Calculated properties

crystal  symmetry  method  result
KYTe2  R-3m  PBEsol  length of lattice vector a 4.420 Å; c-axis lattice parameter 24.34 Å; mass per unit volume 4.636 g/cm3; mean nearest-neighbour distance 3.170 Å; average distance between Y and its 6 nearest neighbours 3.070 Å
Ga2Al3P3As2  Imm2  GFN1-xTB (tight binding)  G<sub>Hill</sub> 34.97 GPa; modulus of elasticity (Hill average) 89.39 GPa; VRH Poisson's ratio 0.278; Vickers hardness predicted by an empirical model 5.280 GPa; polycrystalline longitudinal sound velocity 5.699 km/s; polycrystalline shear wave velocity 3.159 km/s